At the r²SCAN level, Sn2CaS3 (I4/mmm) shows an average electron effective mass of 0.12 mₑ.

According to LDA, Sn2Ge3Se2TeS2 (Cm) (remark: doubtful: it includes the strain energy of another functional's geometry) has a ΔE_mix vs. Cm Sn2Ge3Se2Te3 and Cm Sn2Ge3Se2S3 of 5.721 meV/atom.